First-principles data

[rev-vdW-DF2] Si(CH3)2(OC(CH3)(CHC(CH3)(O))) adsorbed on Co(0001): Si-C bond length of the adsorbed species = 1.89 angstrom
[rev-vdW-DF2] Si(CH3)2(N(C(CH3)(NCH3))(CH3)) on Ru(0001): Si-C bond length of the adsorbed species = 1.90 angstrom